{"compound": "Ca2As3", "space_group": "P2/c, no. 13", "method": "r²SCAN", "dE_g/dP [meV/GPa]": -34.4, "calculated bandgap volume deformation potential αV [eV]": 1.57, "calculated direct-gap volume deformation potential aV [eV]": 0.88, "bulk modulus of elasticity [GPa]": 45.7}
{"compound": "KDyMo2O8", "space_group": "Pbcn, no. 60", "method": "r²SCAN", "remark": "4f levels left out", "dE_g/dP [meV/GPa]": -2.2, "calculated bandgap volume deformation potential αV [eV]": 0.07, "calculated direct-gap volume deformation potential aV [eV]": 0.07, "bulk modulus of elasticity [GPa]": 31.0}
{"compound": "SrAl2As2O7", "space_group": "R32, no. 155", "method": "r²SCAN", "dE_g/dP [meV/GPa]": -18.6, "calculated bandgap volume deformation potential αV [eV]": 1.31, "calculated direct-gap volume deformation potential aV [eV]": 0.30, "bulk modulus of elasticity [GPa]": 70.5}
{"compound": "Sr10MgRu4O20", "space_group": "I4/m, no. 87", "method": "r²SCAN", "dE_g/dP [meV/GPa]": 2.6, "calculated bandgap volume deformation potential αV [eV]": -0.34, "slope of ln(magnetic moment) vs. ln(volume)": 0.48, "bulk modulus of elasticity [GPa]": 133}
{"compound": "RaF2", "space_group": "Fm-3m, no. 225", "method": "r²SCAN", "dE_g/dP [meV/GPa]": 60.9, "calculated bandgap volume deformation potential αV [eV]": -3.38, "calculated direct-gap volume deformation potential aV [eV]": -4.30, "bulk modulus of elasticity [GPa]": 55.5}
{"compound": "Mn4B2S6O25", "space_group": "P-3", "method": "r2SCAN+U", "dE_g/dP [meV/GPa]": -46.6, "calculated bandgap volume deformation potential αV [eV]": 2.58, "calculated direct-gap volume deformation potential aV [eV]": 2.58, "slope of ln(magnetic moment) vs. ln(volume)": 0.04, "bulk modulus of elasticity [GPa]": 55.4}
{"compound": "double perovskite LiSm2OsO6", "method": "r²SCAN", "remark": "4f levels left out; 4f moments left out", "dE_g/dP [meV/GPa]": -16.3, "calculated bandgap volume deformation potential αV [eV]": 2.14, "calculated direct-gap volume deformation potential aV [eV]": 2.14, "slope of ln(magnetic moment) vs. ln(volume)": 0.12, "bulk modulus of elasticity [GPa]": 132}
{"compound": "Ba2Pd(AsO4)2", "space_group": "C2/m", "method": "r²SCAN", "dE_g/dP [meV/GPa]": 19.7, "calculated bandgap volume deformation potential αV [eV]": -1.10, "calculated direct-gap volume deformation potential aV [eV]": -1.10, "bulk modulus of elasticity [GPa]": 55.9}